First-principles data

Task: estimate the r²SCAN+D4 result for (C₄H₈S₂)(Br₂) (space group C2/m).
Answer: magnetic moment 0.00 μB/atom